DFT results

According to r2SCAN meta-GGA, Ir2CuAl4 (space group #166) (remark: metallic, and in good metals electrons carry most of the heat) has a B/G of 2.22, a speed of longitudinal sound waves of 5.56 km/s, a shear-wave speed c_s of 2.95 km/s, an average sound velocity of 3.29 km/s, a θ_D of 401 K and a minimum lattice contribution to the thermal conductivity of 1.1 W/mK.
According to r2SCAN meta-GGA, Cu2Au6Ge (space group #12) has an orbital-resolved DOS at E_F for Cu 3d (eV⁻¹ per Cu atom) of 0.10, an orbital-resolved DOS at E_F for Au 5d (eV⁻¹ per Au atom) of 0.092, an orbital-resolved DOS at E_F for Ge 4s (eV⁻¹ per Ge atom) of 0.092 and an orbital-resolved DOS at E_F for Ge 4p (eV⁻¹ per Ge atom) of 0.52.
At the r2SCAN meta-GGA level, Fe6CoSi (space group #123) shows a mean Bader atomic volume of iron of 11.0 Å³, a mean Bader atomic volume of cobalt of 11.5 Å³ and a mean Bader atomic volume of silicon of 13.5 Å³.
At the r2SCAN+rVV10 level, C16H36Cu2F12N6O4P2 (space group #2) shows a mean Bader atomic volume of fluorine of 14.6 Å³.
According to r2SCAN+U, Rb2KUBr6 (space group C2/m) has a net magnetization of 0.086 T.
At the r2SCAN+rVV10 level, Sn3Se2S (space group #164) shows a normalized first moment of the occupied S 3p projected density of states about E_F of -3.96 eV.
According to r2SCAN meta-GGA, LaAu2InGe (space group #129) has a g(E_F) of 0.34 per eV per atom.
According to r2SCAN+rVV10, YAlSe3 (space group #6) has an energy separation ΔE to the next valence band of 0.27 eV.
At the r2SCAN meta-GGA level, K2Hg(SeO3)2 (space group #166) shows a zz component of the K electric-field-gradient tensor in its principal axis system of 0.091 ×10²¹ V/m², an EFG asymmetry (K) of 0.00, an abs(C_Q) for K of 0.132 MHz, a position of the highest-frequency peak in the potassium NQR spectrum of 0.066 MHz, a zz component of the Se electric-field-gradient tensor in its principal axis system of -33.4 ×10²¹ V/m² and an EFG asymmetry (Se) of 0.00.
According to r2SCAN meta-GGA, Zr2CoGa3 (space group #8) has a d_NN(Co–Ga) of 2.38 angstrom, a shortest Ga–Ga distance of 2.49 angstrom, a d_NN(Zr–Co) of 2.84 angstrom and a d_NN(Zr–Ga) of 2.85 angstrom.
At the r2SCAN meta-GGA level, BaGe(AsO4)2 (space group #12) shows a shear modulus μ of 46.1 GPa, a Young's modulus E of 113 GPa, a Poisson's ratio of 0.23, a theoretical density of 4.82 g/cm^3, a bulk modulus B of 59.9 GPa and a universal anisotropy index (5G_V/G_R + K_V/K_R − 6) of 0.87.
According to r2SCAN shifted to the HSE06 gap, Sr4Nb2O9 (space group #176) has a real part of the refractive index at 589 nm with the electric field perpendicular to c of 1.97 and a c-axis refractive index at 589 nm of 1.87.